Computed values

Mo(111) with adsorbed cyclo-C(CH<sub>2</sub>CH<sub>3</sub>)CH<sub>2</sub>CHCHCHCH
functional: rev-vdW-DF2
net atoms-in-molecules (AIM) charge of the adsorbate: -0.85 e
work function shift on adsorption at 1 adsorbate per 1.2 nm²: -0.61 eV
highest unscaled harmonic adsorbate frequency ω<sub>max</sub>: 3030 cm^-1

gas-phase ion-pair formation e⁻ + BMe(NEtMe) → BMe⁺ + NEtMe⁻ + e⁻
functional: PBE0-D3(BJ)//ωB97X-D3(BJ)
remark: not checked against measurements
thermochemical threshold E<sub>th</sub>(0 K): 12.34 eV

RhGe4 in P3121, r2SCAN structure
functional: r2SCAN with spin–orbit coupling + Boltzmann transport with a constant mean free path
remark: not checked against measurements
[ρ(B) − ρ(0)]/ρ(0) (orbital, B ⊥ J, mean of three axes, Bλ = 100 T nm): 2.0 %
[ρ(B) − ρ(0)]/ρ(0) (orbital, B ⊥ J, mean of three axes, Bλ = 1000 T nm): 77 %
longitudinal orbital magnetoresistance Δρ/ρ at Bℓ = 100 T nm, averaged over three axes: 1.3 %
longitudinal orbital magnetoresistance Δρ/ρ at Bℓ = 1000 T nm, averaged over three axes: 44 %

clean (110) surface of tungsten, reaction MoCl5 → MoCl5* (between the inhibitors) at a full inhibitor layer of hexanethiol (bound by HexSH → C6H13S* + ½ H2; 6.1 per nm²), less one molecule per cell,, A = 1.48 nm², P = 10 Pa
functional: transition-state theory on rev-vdW-DF2//r2SCAN+rVV10
remark: not checked against measurements; each molecule is taken to wait as the bound ion; from a constrained structure, not a true saddle; the adsorbed precursor is ionized, so this holds only at about one per cell; the inhibitors move aside, over an unknown barrier; the reference layer relaxed to a lower form; the top may be a constrained point on the way into the layer; with estimated vibrations
Arrhenius activation energy for reaction from the adsorbed state (400 °C): 1.53 eV
log k (base 10, k in s⁻¹) for the surface reaction from the adsorbed state at 400 °C: 0.7

Cu2O(100) with 5.6 bridging OH per nm² (a model of copper's native oxide), carrying the product of O-H* + RuO4 → O-RuO3(OH)*, reaction RuO3(OH)* + H2 → (RuO3(OH)·H2)* (with its H-H bond parted), A = 1.43 nm², P = 10 Pa
functional: transition-state theory on HSE06-D3(BJ)//r2SCAN+rVV10
remark: not checked against measurements; the precursor's own reaction is doubtful
Arrhenius activation energy for reaction from the adsorbed state (250 °C): 1.06 eV
log k (base 10, k in s⁻¹) for the surface reaction from the adsorbed state at 250 °C: 0.6
log10 of the rate constant of the reverse reaction in s⁻¹ at 250 °C: -20.8
log10 of the reactive uptake coefficient at 250 °C: -12.2

substitutional Si at a site 4.6 Å below the Ru(10-10) surface
functional: BEEF-vdW on rescaled rev-vdW-DF2 geometries
remark: the same calculation in rev-vdW-DF2 missed its lab check on pure metals
E<sub>f</sub>(Si_Ru) with respect to solid Si and Ru: -0.38 eV

cross-layer N_SeV_Se complex in suspended monolayer 2H-MoSe<sub>2</sub>
functional: dielectric-dependent range-separated hybrid r2SCAN
favored charge state with the Fermi energy at the gap centre: 0.00 e
most positive thermodynamically stable charge: 1 e
minimum stable defect charge q<sub>min</sub>: -1 e

aqueous cleavage of the Si-O bond of Si(OH)3-OH by HF with HCl, 1 M pre-complexed etchant, +3 explicit H2O, associative route
functional: LC-ωPBE-D3(BJ)/SMD//B3LYP-D4
remark: this method missed its lab check; the change with temperature is unreliable
base-10 logarithm of the per-bond Eyring rate in s⁻¹ at 80 °C and a pre-associated etchant concentration of 1 mol L⁻¹: 2.3

the reaction SiBr2Cl2* → SiBr2Cl* + Cl* on Si-terminated tetragonal WSi2(112)
functional: r2SCAN+rVV10//rev-vdW-DF2
remark: not checked against measurements
reaction energy relative to isolated adsorbed species, without coadsorbate interactions: -1.71 eV

TaN (31-44) twin boundary (WC type)
functional: r2SCAN
remark: not checked against measurements; a lower structure may exist
γ<sub>GB</sub>: 3.361 J/m^2
excess volume per unit interface area: 0.48 angstrom

gaseous GaCl2(OH)
functional: PBE0-D3(BJ)
shortest Ga-Cl distance, centre to ligand: 2.100 angstrom
longest Ga–Cl distance from central atom to ligand: 2.114 angstrom
distance from the central Ga to the ligand O atom: 1.756 angstrom
intrinsic atomic orbital (IAO) charge of the central Ga atom: 1.00 e
Q<sub>Bader</sub> of the central Ga: 1.71 e

Si-terminated PtSi(011) with an adsorbed F atom (axes b < a < c)
functional: r2SCAN+rVV10//rev-vdW-DF2
remark: the same calculation in rev-vdW-DF2 missed its lab check on binding energies
harmonic ΔG<sub>ads</sub> at 200 °C, 10 Pa: -4.68 eV
harmonic ΔG<sub>ads</sub> at 300 °C, 10 Pa: -4.47 eV
harmonic ΔG<sub>ads</sub> at 400 °C, 10 Pa: -4.26 eV

hydrolytic cleavage of the silicon–carbon bond in Si(OH)<sub>3</sub>-CH<sub>2</sub>CH<sub>2</sub>SiH<sub>3</sub> (a molecular model for SiC or SiCO) by H<sub>3</sub>O⁺ in aqueous acid, 3 extra explicit H2O, [etchant] = 1 M, dissociative mechanism
functional: LC-ωPBE-D3(BJ)/SMD//B3LYP-D4
remark: this method missed its lab check; the change with temperature is unreliable; probably too high, as the hydronium must stay beside the bond
log10 of the pseudo-first-order Eyring rate constant per bond in s⁻¹ at 80 °C and 1 mol/L etchant: -16.1
log10 of the pseudo-first-order Eyring rate constant per bond in s⁻¹ at 160 °C and 1 mol/L etchant: -12.4

BiF⁺ → Bi⁺ + F in the gas phase
functional: ωB97M-V//ωB97X-D3(BJ)
remark: not checked against measurements; an atom's spin-orbit lowering may be too small
dissociation energy D_0: 2.83 eV

rutile TiO<sub>2</sub> with 2 Ti replaced by Al and 1 oxygen vacancy in a supercell of 8 formula units, lowest-energy configuration found, (101) film under +1% biaxial strain, space group P1
functional: PBEsol
remark: not checked against measurements
strain energy relative to the unstrained cell: 5.7 meV per formula unit
½(σ<sub>11</sub> + σ<sub>22</sub>) in the film plane (positive when tensile): 3.0 GPa

gas-phase electron-impact dissociative ionization e + AlCl₂(OH) → AlCl₂⁺ + OH + 2e
functional: PBE0-D3(BJ)//ωB97X-D3(BJ)
remark: not checked against measurements
thermochemical threshold E<sub>th</sub>(0 K): 13.11 eV

the aqueous cleavage of the Si-O bond of SiH3-OH by HF, 3 further explicit waters, etchant at 1 mol/L, associative path
functional: PBE0-D3(BJ)/SMD//B3LYP-D4
remark: this method missed its lab check; the change with temperature is unreliable
log10 of the pseudo-first-order Eyring rate constant per bond in s⁻¹ at 80 °C and 1 mol/L etchant: 4.1

gas-phase dissociative ionization e⁻ + Hf(vinyl)4 → Hf(vinyl)3 + C2H3⁺ + 2 e⁻
functional: PBE0-D3(BJ)//ωB97X-D3(BJ)
remark: not checked against measurements
thermochemical threshold E<sub>th</sub>(0 K): 12.27 eV

the aqueous cleavage of the Si-Ge bond of SiH(GeH3)2-GeH3 (a cluster model of SiGe) by HF, 3 further explicit waters, etchant at 1 mol/L, associative path
functional: ωB97M-V/SMD//B3LYP-D4
remark: this method missed its lab check; the change with temperature is unreliable; ωB97M-V's barriers for Ge and SiGe are far above those from measured etch rates
Gibbs free energy barrier at 80 °C (largest rise from the reactants or any preceding minimum): 115.5 kJ/mol
log10 of the pseudo-first-order Eyring rate constant per bond in s⁻¹ at 80 °C and 1 mol/L etchant: -4.2

the aqueous cleavage of the Si-O bond of Si(OH)3-OPO(OH)2 (a cluster model of phosphosilicate glass) by acid hydrolysis with H3O⁺, 3 further explicit waters, etchant at 1 mol/L, associative path
functional: ωB97M-V/SMD//B3LYP-D4
remark: this method missed its lab check; in ωB97M-V/SMD it lies below a neighboring minimum, so is no barrier from that side; probably too high, as the hydronium must stay beside the bond
G<sub>rel</sub> of the 1st TS (forming Si–O bond, 25 °C, zero at separated reactants): 38.5 kJ/mol
ΔG‡(TS2, H transfer) measured from the separated reactants at 25 °C: 53.8 kJ/mol
G<sub>rel</sub> of the 3rd TS (Si-O bond-breaking step, T = 25 °C, zero at isolated reactants): 55.0 kJ/mol

gas-phase dissociation SiCpMe3 → SiMe3 + Cp
functional: PBE0-D3(BJ)//ωB97X-D3(BJ)
remark: not checked against measurements
energy required to break the bond at T = 0 K: 3.10 eV

p(2×2) asymmetric-dimer reconstruction of clean Si(100), C atom (in C3H9Si; bonded to 3 H and Si; one of 3 alike) of reacted SiMe3F (split into C3H9Si (on Si) and F (on Si)), surface concentration Γ = 0.85 nm⁻²
functional: r2SCAN ΔSCF on r2SCAN+rVV10 geometries
remark: not checked against measurements; other products may be lower
core-level C 1s binding-energy shift (relative to C bonded to 3 H and Si in gaseous SiMe3F): -1.06 eV
initial-state part of the C 1s shift (relative to C bonded to 3 H and Si in gaseous SiMe3F): 0.60 eV
final-state (screening) part of the C 1s shift (relative to C bonded to 3 H and Si in gaseous SiMe3F): -1.66 eV

gaseous Cr(dmamp)3, dmamp: 1-dimethylamino-2-methyl-2-propoxo
functional: PBE0-D3(BJ)
magnitude of the dipole moment: 3.18 D
HOMO eigenvalue: -5.12 eV
calculated frontier orbital energy gap: 4.72 eV
zero-point vibrational energy: 1588.1 kJ/mol
standard absolute molar entropy, 298 K: 770 J/(mol K)
calculated harmonic wavenumber of the strongest IR absorption band: 3019 cm^-1

gas-phase dissociation ZnEt(NMe2) → ZnEt + NMe2
functional: r2SCAN-D4//ωB97X-D3(BJ)
remark: not checked against measurements
energy required to break the bond at T = 0 K: 2.68 eV

the aqueous cleavage of the Ge-S bond of Ge(OH)3-SGeH3 (a cluster model of sulfur-passivated germanium) by acid hydrolysis with H3O⁺, 3 further explicit waters, etchant at 1 mol/L, associative path
functional: ωB97M-V/SMD//B3LYP-D4
remark: this method missed its lab check; probably too high, as the hydronium must stay beside the bond
gas-phase ΔE<sub>el</sub> part of the activation Gibbs energy at 25 °C: -1.6 kJ/mol
ΔΔG‡_solv (continuum model, 25 °C): 39.5 kJ/mol
ZPE part of the Gibbs barrier (25 °C): 3.5 kJ/mol
thermal enthalpy contribution to ΔG‡ at 25 °C: -6.1 kJ/mol
contribution of the entropy of activation to ΔG‡ at 25 °C (−TΔS‡): 68.7 kJ/mol

an O vacancy in amorphous In-Ga oxide (In:Ga = 1:1), 180-atom sample no. 6
functional: DD-PBE0 + transition-state theory with r2SCAN prefactors
remark: a learned potential made the glass; not checked against measurements
base-10 logarithm of the defect diffusivity in cm²/s at 100 °C in the +2 charge state: -20.4
base-10 logarithm of the defect diffusivity in cm²/s at 200 °C in the +2 charge state: -16.1
base-10 logarithm of the defect diffusivity in cm²/s at 300 °C in the +2 charge state: -13.3
base-10 logarithm of the defect diffusivity in cm²/s at 400 °C in the +2 charge state: -11.3

amorphous oxide of In and Ga in the atomic ratio 1:5, O atom (bonded to 3 Ga; 2.58 Å from the defect) at an O vacancy (charge 0; the missing O was bonded to 3 Ga; nearest metals Ga at 1.5 Å, Ga at 1.6 Å, Ga at 2.2 Å, Ga at 3.5 Å and Ga at 3.9 Å)
functional: HSE06 on r2SCAN geometries
remark: such values missed their lab check; a learned potential made the glass
¹⁷O quadrupole coupling constant (C_Q): 6.29 MHz

β-Ga<sub>2</sub>O<sub>3</sub> in No. 12, vacancy on O's site, threefold (two tetrahedral Ga neighbors) O site, neutral, 1e20 defects/cm³, 300 K, relaxation-time approximation
functional: r2SCAN + T-matrix and Boltzmann transport
remark: this method missed its lab check; a lower structure may have been missed; this charge state may not be the stable one
cut-off frequency below which phonon modes account for 50% of the lattice heat conduction: 2.1 THz
Λ<sub>ph</sub> at 50% cumulative κ<sub>ph</sub>: 82 nm

α-YC<sub>2</sub>, no grain boundaries, completely diffuse surface scattering, orientation average
functional: r2SCAN + a Boltzmann size-effect model
remark: not checked against measurements; its bulk resistivity comes from a calculation that missed its lab check
resistivity at 295 K for a film thickness of 5 nm: 25.6 uOhm cm
resistivity at 295 K for a film thickness of 10 nm: 20.3 uOhm cm
resistivity at 295 K for a film thickness of 20 nm: 17.5 uOhm cm
resistivity at 295 K for a film thickness of 50 nm: 15.9 uOhm cm

amorphous InGaZnO<sub>4</sub> (a-InGaZnO<sub>4</sub>), In atom (neighbours O at 2.06, 2.09, 2.11 and 2.17 Å; nearest metal Zn at 2.98 Å; 2.07 Å from the defect) at an O vacancy (charge +1; the missing O was bonded to 3 In and 1 Ga; nearest metals In at 2.1 Å, In at 2.2 Å, In at 2.3 Å, Ga at 2.3 Å and Ga at 3.3 Å)
functional: LAK on r2SCAN geometries
remark: not checked against measurements; a learned potential made the glass; it may ionize in a larger cell; the isotropic part lacks core polarization; this form is never the stable one in HSE06
isotropic ¹¹⁵In HFCC: 805 MHz
¹¹⁵In hyperfine coupling tensor principal component (smallest in magnitude): 767 MHz
A<sub>mid</sub>(¹¹⁵In) (hyperfine principal value of intermediate magnitude): 770 MHz
principal ¹¹⁵In hyperfine coupling constant of greatest magnitude: 877 MHz

V_O defect in the interface region of a-ZrO<sub>2</sub> on a-SiO<sub>2</sub>, 0.8 Å into the amorphous SiO2 from interface 1, total charge +1, reaction: H in the O vacancy → the vacancy + H on a nearby anion
functional: HSE06
remark: one path at one site in one model; not checked against measurements
E<sub>a</sub>,fwd: 1.08 eV
back-reaction barrier, E<sub>b</sub>,rev: 1.71 eV
reaction energy: -0.63 eV

the gas-phase reaction Mo(NMe2)5 → Mo(NMe2)4 + NMe2
functional: ωB97M(2)//PBE0-D3(BJ)
remark: not checked against measurements
bond strength as the dissociation enthalpy at T = 298 K: 140.0 kJ/mol